First-principles data

Q: What does PET-OMAD-S (machine-learned potential) give for triclinic YAl2Hf3C5N (space group No. 1) (remark: without LO-TO splitting)?
A: The highest zone-center phonon frequency is 702 cm⁻¹.

Task: estimate the PET-OMAD-S (machine-learned potential) result for cubic Lu2Ni2O7 (space group No. 227).
Answer: lowest optical phonon at the zone centre (negative if imaginary) 93.45 cm⁻¹

Task: estimate the r²SCAN result for monoclinic Ag4SiCSe6 (space group No. 6).
Answer: formation energy 0.03 eV per atom

Task: estimate the EAM (force field) result for Pd7Cu (space group Fm-3m).
Answer: volume 14.4 Å³ per atom